Calculated properties

| Crystal | System | Method | Remark | Result |
|---|---|---|---|---|
| perovskite SrZrO3 with 1 Ce for Zr in 8 formula units | stress-free, space group P-1 | r²SCAN+rVV10 | not checked against measurements | average Sr–ligand bond length 2.658 angstrom; shortest Sr–X bond (X = any bonded atom) 2.467 angstrom; effective number of neighbours coordinating strontium 7.5; largest Sr displacement magnitude u_max from ideal positions 0.23 angstrom; average Zr–ligand bond length 2.103 angstrom; shortest Zr–X bond (X = any bonded atom) 2.067 angstrom |
| Ruddlesden-Popper Sr5Ti4O13 with 1 La for Sr and 1 Al for Ti in 2 formula units | lowest arrangement found, stress-free, space group C2 | r²SCAN+rVV10 | not checked against measurements | average Sr–ligand bond length 2.698 angstrom; shortest Sr–X bond (X = any bonded atom) 2.458 angstrom; effective number of neighbours coordinating strontium 10.3; largest Sr displacement magnitude u_max from ideal positions 0.09 angstrom; average La–ligand bond length 2.674 angstrom; shortest La–X bond (X = any bonded atom) 2.571 angstrom |